DFT results

compound	system	functional	remark	lg(r/s⁻¹) per vacant site for reaction from the gas phase at 100 °C and 1 Torr	lg(r/s⁻¹) per vacant site for reaction from the gas phase at 200 °C and 1 Torr	lg(r/s⁻¹) per vacant site for reaction from the gas phase at 300 °C and 1 Torr	lg(r/s⁻¹) per vacant site for reaction from the gas phase at 400 °C and 1 Torr
α-cristobalite SiO<sub>2</sub>(101) with a single-silanol surface concentration of 4.9 × 10¹⁴ cm⁻²	reaction O-BCl2* + H2 → O-BHCl* + HCl (co-reactant's ligand exchange; following O-H* + BCl3 → O-BCl2* + HCl; the grafted B is bonded to one O of the surface), lateral cell size 1.63 nm²	transition-state theory on HSE06-D3(BJ)//r2SCAN+rVV10 with a ωB97M-V cluster correction	r2SCAN+rVV10 missed its lab check on barriers	-19.9	-14.9	-11.6	-9.3